DFT results

PBEsol gives Ge₃Si [P4̄m2, no. 115] a lowest Γ-point phonon frequency excluding acoustic modes (imaginary reported as negative) of 68.73 cm⁻¹.